Computed values

Na4CuPdF8 (P-1) by DFT-r2SCAN (remark: doubtful: the cell and its end members may not have kept one structure) → alloy formation enthalpy from the P21/c parent compounds Na₂CuF₄ and Na₂PdF₄ 19.93 meV per atom